{"compound": "O vacancy with 2 added F atoms near the amorphous Al2O3/amorphous InGaZn4O7 interface", "system": "z = 0.7 Å into amorphous Al2O3, with z = 0 at interface 1", "method": "HSE06", "remark": "one site in one model; includes a wider rearrangement of the stack; a lower structure may be missing; not checked against measurements", "dissociation energy into 2 separate interstitial F atoms 3.7 Å into amorphous Al2O3 (positive if bound), Fermi level at the valence band maximum of amorphous InGaZn4O7 [eV]": 0.77, "binding energy (positive if bound) relative to 2 separate atoms of interstitial F 3.7 Å into the amorphous Al2O3, Fermi level at mid-gap of amorphous InGaZn4O7 [eV]": 1.91, "EB (bound if positive) relative to 2 separate interstitial F atoms at 3.7 Å in a-Al2O3, for EF = E_CBM(a-InGaZn4O7) [eV]": 1.91}
{"compound": "isolated neutral As–Tl atom pair", "system": "lowest-energy electronic solution found, head-on encounter, energy as ECM", "method": "scalar-relativistic LDA", "remark": "not checked against measurements; lacks spin-orbit coupling, which matters here", "distance of closest approach at 1 eV [Å]": 1.914, "distance of closest approach at 3 eV [Å]": 1.817, "distance of closest approach at 10 eV [Å]": 1.638, "distance of closest approach at 30 eV [Å]": 1.424, "distance of closest approach at 100 eV [Å]": 1.166}
{"compound": "quartz (silica)", "space_group": "P3221", "system": "nearest-neighbor S_O–Mg_Si pair, defect charge of 0", "method": "r2SCAN", "Bader partial charge q on one oxygen atom lying 3.4 Å from the defect center [e]": -1.62, "Bader partial charge q on one silicon atom lying 3.4 Å from the defect center [e]": 3.21, "q_Bader(O) averaged over 2 atoms 3.5 Å from the defect center [e]": -1.62, "Bader partial charge q on one oxygen atom lying 3.9 Å from the defect center [e]": -1.63, "Bader partial charge q on one oxygen atom lying 4.1 Å from the defect center [e]": -1.62, "Bader partial charge q on one oxygen atom lying 4.2 Å from the defect center [e]": -1.61}
{"compound": "isolated neutral Ge–As atom pair", "system": "lowest-energy electronic solution found, head-on encounter, energy as ECM", "method": "scalar-relativistic PBE0", "remark": "not checked against measurements", "distance of closest approach at 1 eV [Å]": 1.700, "distance of closest approach at 3 eV [Å]": 1.631, "distance of closest approach at 10 eV [Å]": 1.481, "distance of closest approach at 30 eV [Å]": 1.276, "distance of closest approach at 100 eV [Å]": 1.018, "distance of closest approach at 300 eV [Å]": 0.803}
{"compound": "polar o-ZrO2 (Pca21) with 12.5% Y on the cation sublattice in adjacent-site clusters and 3.12% compensating vacancies on the O sublattice", "system": "stress-free Zr28Y4O62 cell, monodomain, 1 = long axis, 3 = polarization direction with fluorite as the nonpolar reference", "method": "PBEsol", "remark": "not checked against measurements; the polar phase is strongly distorted", "piezoelectric charge constant d33 [pm/V]": 0.5, "piezoelectric charge constant d31 [pm/V]": 0.5, "piezoelectric charge constant d32 [pm/V]": -2.7, "piezoelectric charge constant d15 [pm/V]": 3.3, "piezoelectric charge constant d24 [pm/V]": 13.6, "effective thin-film piezoelectric constant d33,f, clamped in plane, along c [pm/V]": -0.30}
{"compound": "SrAs3", "space_group": "C2/m", "system": "r2SCAN structure, axes c < b < a", "method": "LAK", "remark": "without dispersion, so weakly bound layers or chains may lie too far apart; its Fermi surface is small, so slight doping could change this greatly", "resistivity-mean free path product ρλ in the constant-λ approximation (from the orientationally averaged conductivity) [×10⁻¹⁶ Ω m²]": 2010}
{"compound": "Si (silicon)", "system": "H_Si, q = +1, off-site relaxation to a geometry resembling H_i + neighboring vacancy, w/o free-carrier scattering", "method": "r²SCAN + T-matrix and Boltzmann transport", "remark": "this method missed its lab check on dopants that give free carriers; rough, as an atom is too loosely held to be harmonic", "κ_lat(300 K) at a defect concentration of 1×10¹⁷ cm⁻³ [W m-1 K-1]": 162, "lattice thermal conductivity κL (300 K, 1e18 defects/cm³) [W m-1 K-1]": 150, "300 K lattice thermal conductivity at a defect density of 1E19 cm-3 [W m-1 K-1]": 109, "lattice contribution to the thermal conductivity at 300 K with 1 × 10²⁰ defects per cm³ [W m-1 K-1]": 47.2}
{"compound": "clean TiN (100) facet", "system": "reaction MoO2Cl2 → MoO2Cl* + Cl* at a full inhibitor layer of butylphosphonic acid (bound by BuPO3H2 → PC4H10O3* + ½ H2; 5.6 per nm²), less one molecule per cell,, cell footprint 1.78 nm²", "method": "optB88-vdW//r²SCAN+rVV10", "remark": "not checked against measurements", "ΔETS (vs. separated reactants) [eV]": 0.24, "change in transition-state energy on inhibition, inhibited minus uninhibited, most favourable site on each surface [eV]": 3.72, "ΔE_rxn (separated reactants → adsorbed products) [eV]": -0.17}
{"compound": "MoClBr3⁻ + Cl dissociation channel of electron attachment to an isolated MoCl2Br3 molecule", "method": "CCSD(T)//ωB97X-D3(BJ)", "remark": "not checked against measurements; some of this molecule's thresholds have a large triples correction", "thermochemical threshold Eth(0 K) [eV]": -1.05}
{"compound": "bare Cu(111) versus amorphous SiO2 with 4.1 OH per nm²", "system": "initial uptake of tetrakis(ethylmethylamido)hafnium after the inhibitor bis(dimethylamino)dimethylsilane (100 Pa; a full layer wherever it stays), precursor at 10 Pa", "method": "transition-state theory on optB88-vdW//r²SCAN+rVV10 (no better than guessing on published processes)", "remark": "r2SCAN+rVV10 missed its lab check on sticking probabilities; first steps on ideal surfaces, not a film's selectivity; one patch of a glass that a learned potential made; the slab has a lower form; this approach missed its lab check on selectivity; uptake on Cu(111) may be too high; uptake on SiO2 is rough", "log10 of the ratio of the uptake rate on Cu(111) to that on SiO2 at 150 °C": 8.4, "log10 of the ratio of the uptake rate on Cu(111) to that on SiO2 at 250 °C": 9.1, "log10 of the ratio of the uptake rate on Cu(111) to that on SiO2 at 350 °C": 9.2}
{"compound": "the gas-phase dissociative ionization e⁻ + WOF4(AsH3) → WOF3(AsH3) + F⁺ + 2 e⁻", "method": "r²SCAN-D4//ωB97X-D3(BJ)", "remark": "not checked against measurements", "thermochemical threshold Eth(0 K) [eV]": 22.93}
{"compound": "gaseous RuBr2", "system": "name: ruthenium dibromide", "method": "binary-encounter-Bethe (BEB) theory on Hartree-Fock orbitals with an ωB97M-V threshold", "remark": "not checked against measurements; Hartree-Fock's electronic state may differ from DFT's", "kiz (Maxwellian, Te = 2 eV) [m³/s]": 3.9e-16, "kiz (Maxwellian, Te = 3 eV) [m³/s]": 3.3e-15, "kiz (Maxwellian, Te = 5 eV) [m³/s]": 2.1e-14, "kiz (Maxwellian, Te = 10 eV) [m³/s]": 9.9e-14}
{"compound": "Cu", "space_group": "Fm-3m", "system": "cleavage through a sheet of Zn on Cu sites in the (111) plane, 4.52 Zn per nm² or 1 per 4 primitive cells of the plane, neutral cell, cut between atomic planes 2.06 Å apart", "method": "r2SCAN", "rigid-body separation energy E_sep at a crack opening of 0.25 Å [J/m^2]": 0.270, "rigid-body separation energy E_sep at a crack opening of 0.45 Å [J/m^2]": 0.668, "rigid-body separation energy E_sep at a crack opening of 0.65 Å [J/m^2]": 1.081, "rigid-body separation energy E_sep at a crack opening of 0.9 Å [J/m^2]": 1.541, "rigid-body separation energy E_sep at a crack opening of 1.4 Å [J/m^2]": 2.199, "rigid-body separation energy E_sep at a crack opening of 2.2 Å [J/m^2]": 2.717}
{"compound": "4H-silicon carbide", "system": "P_i, 4H polytype, +1 charge state, defect concentration 1×10²⁰ cm⁻³, free-carrier scattering neglected, RTA at 300 K", "method": "HSE06 (partly with r²SCAN force constants) + T-matrix and Boltzmann transport", "remark": "the same calculation in r2SCAN missed its lab check on dopants that give free carriers; the defect's scattering is probably a little low; from a small supercell, whose images affect the defect strongly", "upper cutoff frequency for 50% of the cumulative phonon thermal conductivity [THz]": 2.4, "phonon mean free path (MFP) at which cumulative κ reaches 50% of the total [nm]": 2100}
{"compound": "aluminum at the Σ5 (310)[001] symmetric tilt grain boundary in bcc molybdenum", "system": "one Mo atom replaced by solute per 0.78 nm² of GB, 2.1 Å from the boundary plane", "method": "r2SCAN", "remark": "this method missed its lab check", "dopant or impurity segregation energy, bulk Mo substitutional site as zero (negative if trapped) [eV]": 0.04}
{"compound": "amorphous InGaZnO4 with a low mass density of 5.53 g cm⁻³", "system": "O atom (bonded to 1 In, 1 Ga and 1 Zn; 2.81 Å from the defect) at an O vacancy (charge 0; the missing O was bonded to 1 In and 2 Ga; nearest metals Ga at 1.6 Å, In at 1.7 Å, Ga at 2.5 Å, Zn at 3.0 Å and Ga at 3.5 Å)", "method": "r2SCAN", "remark": "such values missed their lab check; a learned potential made the glass", "¹⁷O quadrupolar coupling constant C_Q [MHz]": -4.28, "ηQ": 0.63}
{"compound": "polar orthorhombic (Pca21) ZrO2 with Tm on 18.8% of the cation sites and compensating vacancies on 4.69% of the O sites", "system": "fully relaxed, single Zr26Tm6O61 SQS", "method": "HSE06", "remark": "the polar phase is strongly distorted", "average clamped static dielectric constant": 28.3, "static dielectric tensor component ε11 at fixed strain, with 1 along the long axis a": 22.8, "static dielectric constant along b at fixed strain": 26.0, "static relative permittivity εr along the polar c-axis at constant strain": 36.1}
{"compound": "amorphous Si3N4, surface groups: 4.3 NH2/nm² + 4.3 NH/nm²", "system": "isopropanol adsorbed, cell footprint 1.16 nm²", "method": "optB88-vdW//r²SCAN+rVV10", "remark": "not checked against measurements; one patch of a glass that a learned potential made; the slab has a lower form", "molecular ΔE_ads (negative for binding) [eV]": -0.95}
{"compound": "amorphous InGaZnO_x (In/Ga/Zn molar ratio 1/2/1)", "system": "Zn atom (bonded to 4 O at 1.88 to 2.09 Å), quenched sample no. 1, free of defects", "method": "HSE06 on r²SCAN geometries", "remark": "such values missed their lab check; a learned potential made the glass", "zinc-67 quadrupolar coupling C_Q [MHz]": 50.9}
{"compound": "Ir(CO)2 adsorbed on Al/Ir-terminated IrAl(110)", "method": "rev-vdW-DF2", "remark": "this method missed its lab check", "formation energy w.r.t. Ir(s) + CH4(g) + H2O(g) + H2(g) [eV]": 2.64}
{"compound": "sapphire (alumina)", "system": "nearest-neighbor Si_Al–N_O pair, charge 0, atom: Si with 1 N at 1.72 Å and 5 O at 1.79 to 1.97 Å, part of the defect", "method": "r2SCAN", "QTAIM atomic charge of Si in the ground state [e]": 3.16}
{"compound": "the gas-phase reaction SnCl3(OEt) → SnCl3(OH) + C2H4", "method": "ωB97M(2)//PBE0-D3(BJ)", "remark": "not checked against measurements", "ΔH^‡(298 K), single step [kJ/mol]": 242.3}
{"compound": "Al(CH3)3(ads) on Ru(10-11)", "method": "rev-vdW-DF2", "remark": "some starts fell apart, so it may be short-lived", "shortest interfacial Al–Ru bond, adsorbate Al to surface Ru [Å]": 2.57, "shortest interfacial C–Ru bond, adsorbate C to surface Ru [Å]": 2.23, "longest Al-C bond length in the adsorbate [Å]": 2.29}
{"compound": "ZnTe", "space_group": "F-43m", "system": "interstitial O", "method": "HSE06", "shortest O–Zn bond length, q = 0 [Å]": 1.88, "shortest O–Zn bond length, q = -2 [Å]": 2.01}